We ran r²SCAN on Zr3AlC2 MAX phase (10-12) in P63/mmc (terminated by half a layer of Al2C2, with Zr beneath) and found that its shift of the outer Al atoms toward the vacuum, relative to the slab midplane is -1.42 Å and its shift of the outer C atoms toward the vacuum, relative to the slab midplane is -0.35 Å. We ran r²SCAN+rVV10 on orthorhombic Sr5Al2As6 (041) in Pbam (Al-terminated, with As beneath) and found that its shift of the outer Al atoms toward the vacuum, relative to the slab midplane is -0.53 Å. We ran r²SCAN on the (100) surface of Ag3RhF6 in C2/m (ending in F over Ag) and found that its shift of the outer F atoms toward the vacuum, relative to the slab midplane is -0.02 Å. We ran r²SCAN on tetragonal LaZnSbO (102) in P4/nmm (ZnO-terminated, with Sb beneath) and found that its shift of the outer Zn atoms toward the vacuum, relative to the slab midplane is -0.37 Å and its shift of the outer O atoms toward the vacuum, relative to the slab midplane is -0.23 Å. When monoclinic BaCaCuO3 (100) in C2/m (BaCaO2-terminated, with Cu2O2 beneath) is calculated with r²SCAN, the shift of the outer Ba atoms toward the vacuum, relative to the slab midplane is 0.17 Å, the shift of the outer Ca atoms toward the vacuum, relative to the slab midplane is -0.12 Å and the shift of the outer O atoms toward the vacuum, relative to the slab midplane is -0.01 Å. When rhombohedral Cs2KVF6 (01-12) in R-3m (terminated by half a layer of Cs, with F beneath) is calculated with r²SCAN+U, the shift of the outer Cs atoms toward the vacuum, relative to the slab midplane is -0.30 Å. We ran r²SCAN on tetragonal Eu5Pb3 (211) in I4/mcm (Eu-terminated, with Eu and Eu beneath) and found that its shift of the outer Eu atoms toward the vacuum, relative to the slab midplane is -0.24 Å. When monoclinic Tl2PbGeS4 (30-2) in P21/c (TlPbGeS3-terminated, with TlS beneath) is calculated with r²SCAN+rVV10, the shift of the outer Pb atoms toward the vacuum, relative to the slab midplane is 0.08 Å, the shift of the outer Tl atoms toward the vacuum, relative to the slab midplane is 0.01 Å and the shift of the outer Ge atoms toward the vacuum, relative to the slab midplane is -0.49 Å.